Calculated properties

Task: estimate the DFT (PBEsol) result for Mg-doped tetragonal (P42/nmc) Hf0.5Zr0.5O2 with Mg on 3.12% of cation sites and compensating vacancies on 1.56% of O sites (lattice-matched to the polar phase's (111) plane under -1% biaxial strain, own minimum-energy orientation, cation disorder from a single Zr16Hf15MgO63 SQS) (remark: the same calculation in r2SCAN+rVV10 missed its lab check; the tetragonal cell is distorted, and is tetragonal only on average).
Answer: mean static permittivity (at fixed strain) 37.2, static permittivity normal to the film (at fixed strain, with its fourfold axis at about 55° to the film's normal) 38.5, lowest principal static permittivity (at fixed strain) 21.8, middle principal static permittivity (at fixed strain) 42.8 and highest principal static permittivity (at fixed strain) 46.9

Task: estimate the PBE0-D3(BJ)//ωB97X-D3(BJ) result for the process SiBr2I(g) + e⁻ → SiBrI(g) + Br⁺(g) + 2e⁻ (remark: not checked against measurements).
Answer: thermochemical threshold energy at 0 K 14.16 eV